Calculated properties

In₂Sb₂SeSTe₄ in P2/m | HSE06+D3(BJ) (remark: without LO-TO splitting) | top zone-centre optical mode: 204 1/cm
PbHgSSe in P3m1 | PBEsol | Debye temperature from elastic wave velocities: 152.9 K
Sr₂Pb₄Te₅S in C2/m | r2SCAN (remark: without LO-TO splitting) | top zone-centre optical mode: 196 1/cm
Co3PtSi8 in Pm-3m | LDA | volume per atom: 13.0 Å³/atom
MgCd₂Bi₂ in P-3m1 | PBEsol (remark: without LO-TO splitting) | top zone-centre optical mode: 154 1/cm
HfTa₂Nb₃N₆ in P-6m2 | PET-OMat-S (machine-learned potential) (remark: without LO-TO splitting) | top zone-centre optical mode: 652 1/cm
BaHgZn₂Ga in Imm2, P = 2 GPa | vdW-DF3-opt1 | volume per atom: 22.1 Å³/atom
Pb₂Be₄S₃Se₃ in P3m1 | r²SCAN+rVV10 (remark: doubtful: it includes the strain energy of another functional's geometry) | formation energy from the elements: -0.74 eV/atom